[DFT (r2SCAN)] Mg3AgZn8 [P3m1]: mean Bader charge (Mg) = 1.57 e, mean Bader charge (Ag) = -0.42 e, mean Bader charge (Zn) = -0.54 e
[r2SCAN+rVV10] AgTe5 [Cmcm, no. 63]: mean Bader charge (Ag) = 0.16 e, mean Bader charge (Te) = -0.03 e
[DFT (r2SCAN)] C3Sc2Sn3Zr4 [C2/c, no. 15]: mean Bader charge (Sc) = 1.59 e, mean Bader charge (Zr) = 1.64 e, mean Bader charge (Sn) = -1.01 e, mean Bader charge (C) = -2.23 e
[DFT (r2SCAN)] Ca3Pd3Zn [Cmcm, no. 63]: mean Bader charge (Ca) = 1.34 e, mean Bader charge (Pd) = -1.31 e, mean Bader charge (Zn) = -0.10 e
[r2SCAN+rVV10] C15H17NO [P21, no. 4]: mean Bader charge (C) = 0.12 e, mean Bader charge (H) = 0.04 e, mean Bader charge (O) = -1.25 e, mean Bader charge (N) = -1.22 e
[r2SCAN+rVV10] Sb2SnTe3Y6 [C2/m, no. 12]: mean Bader charge (Y) = 1.70 e, mean Bader charge (Sn) = -2.03 e, mean Bader charge (Sb) = -1.86 e, mean Bader charge (Te) = -1.48 e
[DFT (r2SCAN)] Al3C3Hf4Ta2 [C2/c, no. 15]: mean Bader charge (Hf) = 1.56 e, mean Bader charge (Ta) = 1.09 e, mean Bader charge (Al) = -0.68 e, mean Bader charge (C) = -2.13 e
[DFT (r2SCAN)] Cu2FeTi3S8 [R-3m]: mean Bader charge (Cu) = 0.62 e, mean Bader charge (Fe) = 1.25 e, mean Bader charge (Ti) = 1.83 e, mean Bader charge (S) = -1.00 e
[DFT (r2SCAN)] magnesium silver antimonide (MgAgSb) [Pnma, no. 62]: mean Bader charge (Mg) = 1.59 e, mean Bader charge (Ag) = -0.34 e, mean Bader charge (Sb) = -1.25 e
[DFT (r2SCAN)] Bi2MgRuO6 [P21/c]: mean Bader charge (Bi) = 1.94 e, mean Bader charge (Mg) = 1.76 e, mean Bader charge (Ru) = 1.80 e, mean Bader charge (O) = -1.24 e
[DFT (r2SCAN)] Br2F8Ra [I-4, no. 82]: mean Bader charge (Ra) = 1.83 e, mean Bader charge (Br) = 1.54 e, mean Bader charge (F) = -0.61 e
[DFT (r2SCAN)] ordered Ba0.25Sr0.375Ca0.375 [Pmmm, no. 47]: mean Bader charge (Ba) = 0.59 e, mean Bader charge (Sr) = 0.46 e, mean Bader charge (Ca) = -0.85 e
[r2SCAN+rVV10] C5H11N3S [P21/c, no. 14]: mean Bader charge (C) = 0.44 e, mean Bader charge (H) = 0.15 e, mean Bader charge (N) = -1.23 e, mean Bader charge (S) = -0.13 e
[DFT (r2SCAN)] Ir2NbSi [Cmcm, no. 63]: mean Bader charge (Ir) = -1.30 e, mean Bader charge (Nb) = 1.53 e, mean Bader charge (Si) = 1.08 e
[DFT (r2SCAN)] La2Ag4ZnGa3 [P-4m2]: mean Bader charge (La) = 1.58 e, mean Bader charge (Ag) = -0.69 e, mean Bader charge (Zn) = 0.00 e, mean Bader charge (Ga) = -0.13 e
[DFT (r2SCAN)] Al4Ir5Zn [P4/mmm, no. 123]: mean Bader charge (Ir) = -1.96 e, mean Bader charge (Zn) = 0.61 e, mean Bader charge (Al) = 2.29 e